formula  symmetry  case  method  result
C (carbon)  Fd-3m, no. 227  Ni_{C} defect, charge 0, spin 1, about C3v symmetry, nucleus: C with 4 C at 1.53 to 1.55 Å, 3.85 Å from the atom with the most spin, mean of 3 alike  PBEsol on HSE06 geometries  isotropic ¹³C hyperfine coupling constant 7.02 MHz; dipolar part of the ¹³C hyperfine interaction, (A∥ − A_iso)/2 1.19 MHz; spin density integrated over the atom's Voronoi cell 0.017 electrons
β-silicon carbide  -  W_{Si} defect, 3C polytype, charge +1, spin 1/2, about D2d symmetry, nucleus: C with 4 Si at 1.87 to 1.89 Å, 4.77 Å from the atom with the most spin, mean of 8 alike  HSE06 hybrid DFT  isotropic ¹³C hyperfine coupling constant 3.53 MHz; dipolar part of the ¹³C hyperfine interaction, (A∥ − A_iso)/2 0.40 MHz; spin density integrated over the atom's Voronoi cell 0.003 electrons; p-orbital spin population in the atom's PAW sphere 0.001 electrons